Task: estimate the r²SCAN+rVV10 with HSE06 band edges result for Pt(111) deposited on hexagonal Si3N4(0001) (remark: this method failed a lab check: a barrier's change between two metals on one substrate).
Answer: electron injection barrier 4.65 eV and hole injection barrier 1.14 eV

Q: What does r²SCAN+rVV10 give for the Cu(001)/quartz-structured GeO2(0001) interface?
A: The equilibrium interface separation deq is 2.56 Å.

Q: What does r²SCAN with HSE06 band edges give for ZrRh3 on InAlP2(001) (remark: this method failed its lab check)?
A: The electron injection barrier is 0.99 eV and the hole injection barrier is 1.25 eV.

Q: What does r²SCAN+rVV10 give for Fe(100) grown on CoAsS(010)?
A: The shortest film–substrate distance is 2.27 Å and the interface dipole Δ is -1.09 eV.